Calculated properties

compound & symmetry & system & theory & result \\
\hline
LiAg$_2$NbSe$_3$S & Cm & - & DFT (PBEsol) & energy of formation -0.62 eV/atom \\
SnSi$_3$Ge$_4$ & P3m1 & external pressure of 0.5 GPa & rSCAN & computed band gap 0.00 eV \\
Ag3Tl2BiO6 & C2/m & +1.6% biaxial strain in the (100) plane, other dimensions held & mBJ & computed smallest direct gap 1.896 eV \\
La$_2$Y$_2$PSbBi$_2$ & P2/m & (100) in-plane biaxial strain of -1.2% & r2SCAN+SOC & density of states within about 0.2 eV of the Fermi level 0.150 states/eV per atom \\